## Ta2NbSe3 in R32
rVV10 results
calculated E_gap: 0.0 eV

## ZrSb in Cmcm, orthorhombic, (010) surface plane, 5.2-Å-thick slab
PBEsol results
calculated E_gap: 0.0 eV